{"compound": "rhombohedral Ti₅Ga₂C₃", "space_group": "R3̄m", "method": "DFT-r2SCAN", "bulk modulus [GPa]": 163}
{"compound": "Sr3GeP4", "space_group": "Pnma", "method": "r²SCAN+rVV10", "energy of formation [eV per atom]": -0.97}
{"compound": "tetragonal Hf₂Ru₅GaB₂", "space_group": "P4/mbm", "method": "DFT-r2SCAN", "nearest neighbours (Ru–B) [Å]": 2.19, "nearest neighbours (Ru–Ga) [Å]": 2.60, "nearest neighbours (Hf–B) [Å]": 2.63}
{"compound": "NaScCl4", "space_group": "Pbcn", "method": "DFT-HSE06", "calculated band gap [eV]": 5.31}
{"compound": "monoclinic Cs₂PrSmS₄", "space_group": "P2/m", "method": "r²SCAN+rVV10", "nearest neighbours (Sm–S) [Å]": 2.83, "nearest neighbours (Pr–S) [Å]": 2.88, "nearest neighbours (Cs–S) [Å]": 3.47}
{"compound": "cubic TaNbCrMn", "space_group": "F4̄3m", "method": "DFT-r2SCAN", "states at Fermi level with spin-orbit coupling [per eV per atom]": 0.53, "cohesive energy with spin-orbit coupling [eV/atom]": 5.11}
{"compound": "orthorhombic MgSnAsP", "space_group": "I2₁2₁2₁", "method": "GW (G0W0 from r²SCAN)", "calculated least direct gap [eV]": 1.89, "quasiparticle weight at valence top": 0.76, "quasiparticle weight at conduction bottom": 0.78, "calculated band gap with spin-orbit coupling [eV]": 1.85, "calculated least direct gap with spin-orbit coupling [eV]": 1.85}
{"compound": "wolframite indium niobate", "method": "DFT-r2SCAN", "mean Bader basin volume (In) [Å³]": 11.5, "mean Bader basin volume (Nb) [Å³]": 9.1, "mean Bader basin volume (O) [Å³]": 13.0}
{"compound": "rhombohedral BaPtAl₄Ge₂", "space_group": "R3̄m", "method": "DFT-r2SCAN", "unscreened plasma energy of free electrons [eV]": 3.84, "least unscreened plasma energy over polarisations [eV]": 3.30, "lowest plasmon [eV]": 13.01, "sunlight absorbed by an opaque piece [%]": 52, "daylight through a 10 nm film [%]": 28, "width of hyperbolic range [eV]": 0.00}
{"compound": "cubic ZrFe₄Au", "space_group": "F4̄3m", "method": "DFT-r2SCAN", "states at Fermi level with spin-orbit coupling [per eV per atom]": 0.35}
{"compound": "rhombohedral LiBi₂InO₆", "space_group": "R3", "method": "DFT-r2SCAN", "hole mass (in the ab plane) [m_e]": 3.6, "hole mass (along c) [m_e]": 1.8}
{"compound": "tetragonal La₂Te", "space_group": "I4/mmm", "method": "r²SCAN+rVV10", "volume [Å³ per atom]": 31.8}